Computed values

## NiIrO4 in Cmmm
r2SCAN+U results
E$_{form}$: -1.00 eV atom⁻¹

## triclinic Sb$_8$Se$_9$S$_3$ in P$\bar{1}$
r2SCAN+rVV10 results
E$_{form}$: -0.29 eV atom⁻¹

## hexagonal La$_2$Al$_2$I in P6$_3$/mmc
r2SCAN+rVV10 results
E$_{form}$: -0.93 eV atom⁻¹

## CaMo$_x$Mn$_{1-x}$O$_3$ (x = 0.75) in Pnma, configurationally random alloy
r2SCAN+U results
E$_{form}$: -2.63 eV atom⁻¹

## trigonal Sb$_2$S in P$\bar{3}$m1
r2SCAN+rVV10 results
E$_{form}$: -0.11 eV atom⁻¹

## rhombohedral SnGeTe$_2$ in R3m
r2SCAN+rVV10 results
E$_{form}$: -0.11 eV atom⁻¹

## trigonal SrRe$_2$O$_8$ in P$\bar{3}$m1
r2SCAN+rVV10 results
E$_{form}$: -2.17 eV atom⁻¹

## Au$_{1-x}$Ag$_x$ (x = 0.254) in Fm$\bar{3}$m, configurationally random alloy
r²SCAN results
E$_{form}$: -0.04 eV atom⁻¹